bixbyite In2O3 [Ia-3], Al on In's site, charge +1, spin 1/2, on the In site with 6 O at a mean 2.19 Å, about C2 symmetry, nucleus: In with 6 O at 2.12 to 2.34 Å, 2.34 Å from the atom with the most spin, mean of 2 alike; r2SCAN on HSE06 geometries; quadrupole coupling eQVzz/h of ¹¹⁵In 206 MHz; net spin on the atom (in its Voronoi cell) -0.004 electrons
InGaZnO₄ [P2/m], Zn-on-Ga antisite defect neighboring N on the O site (Zn_Ga–N_O), Ga and Zn ordered in rows, charge +3, spin 1/2, on the O site with 1 Ga and 3 In at a mean 2.15 Å, about C1 symmetry, nucleus: In with 5 O at 2.05 to 2.27 Å and 1 N at 2.28 Å, 2.28 Å from the atom with the most spin; HSE; quadrupole coupling eQVzz/h of ¹¹⁵In 149 MHz; field-gradient asymmetry η 0.84; net spin on the atom (in its Voronoi cell) 0.009 electrons; net s spin on the atom (in its PAW sphere) 0.002 electrons; net p spin on the atom (in its PAW sphere) 0.005 electrons; net d spin on the atom (in its PAW sphere) 0.005 electrons